1. intermetallic ScPd$_5$In$_2$ [I4/mmm]: PET-OMat-S (machine-learned potential) wavenumber of the lowest-lying optical phonon at the Brillouin zone centre (negative if imaginary) 90.68 cm-1
2. SrLaFeSnO6 [Pc]: PBEsol (remark: not the ground state) wavenumber of the lowest-lying optical phonon at the Brillouin zone centre (negative if imaginary) 85.08 cm-1
3. Se1 Sn3 Te2 [P$\bar{3}$m1]: AM05 wavenumber of the lowest-lying optical phonon at the Brillouin zone centre (negative if imaginary) 20.16 cm-1
4. intermetallic BaPt$_3$Cu$_2$ [P6/mmm]: LDA wavenumber of the lowest-lying optical phonon at the Brillouin zone centre (negative if imaginary) 71.79 cm-1
5. Li5AgSe4 [C2/m]: SevenNet-l3i5 (machine-learned potential) wavenumber of the lowest-lying optical phonon at the Brillouin zone centre (negative if imaginary) 63.45 cm-1
6. AgZn5 [P4/mmm]: PBEsol wavenumber of the lowest-lying optical phonon at the Brillouin zone centre (negative if imaginary) 45.58 cm-1
7. C3H3N3S3 [P-1]: r2SCAN+D3(BJ) wavenumber of the lowest-lying optical phonon at the Brillouin zone centre (negative if imaginary) 23.09 cm-1
8. AuAgGa2 [Cmcm]: PET-OMat-S (machine-learned potential) wavenumber of the lowest-lying optical phonon at the Brillouin zone centre (negative if imaginary) 26.70 cm-1